Simulation summary

[r²SCAN] K2LaO6At(110) slab (space group Fm-3m, #225), 6.1 Å film: VBM depth below vacuum = 5.75 eV
[r²SCAN] MgCN2(10-10) slab (space group R-3m, #166), 4.7 Å film: VBM depth below vacuum = 3.87 eV
[rVV10] Hf4TiSSe9 (space group Cm, #8), nanosheet, 2 layers: VBM depth below vacuum = 5.63 eV
[r2SCAN+rVV10] LiMnIrO6(11-20) slab (space group P312, #149), 5.0 Å film: VBM depth below vacuum = 6.97 eV
[HSE] Pb2HgS3(100) slab (space group C2/m, #12), 18.0 Å film: VBM depth below vacuum = 4.79 eV
[DFT-LDA] MgHg2S3 (space group Imm2), (010) surface, 18.4 Å film: VBM depth below vacuum = 6.13 eV
[GGA-PBEsol] In4Al3GaS6Se2, nanosheet (remark: doubtful): VBM depth below vacuum = 6.34 eV
[DFT-LDA] Sn2Ge3SeTe4(100) slab (space group Imm2, #44), 8.4 Å film: VBM depth below vacuum = 4.58 eV
[HSE] KGdS2(11-20) slab (space group R-3m, #166), 6.1 Å film: VBM depth below vacuum = 4.70 eV
[rev-vdW-DF2] Ba2MgH6 (space group Fm-3m), (111) surface, 9.2 Å film: VBM depth below vacuum = 4.06 eV
[rVV10] Hf2Ti2SnS10 (space group C2/m, #12), nanosheet, 1 layer: VBM depth below vacuum = 6.45 eV
[HSE] Pb3TeO4I2(010) slab (space group Amm2, #38), 8.6 Å film: VBM depth below vacuum = 6.50 eV
[r²SCAN] Cs2Zn2STe2(110) slab (space group C2/m, #12), 12.4 Å film: VBM depth below vacuum = 3.88 eV
[rVV10] RbNaMgO2, (001) film, about 9 Å thick (on the ordered crystal's own axes), with Cs for the outermost Rb: VBM depth below vacuum = 3.29 eV
[mTASK] Sb6Se2Te7 (space group Cm, #8), nanosheet, 1 layer (remark: doubtful): VBM depth below vacuum = 4.79 eV
[r2SCAN+D3(BJ)-ATM] zircon-type LuVO4(100) slab, 7.0 Å film: VBM depth below vacuum = 7.75 eV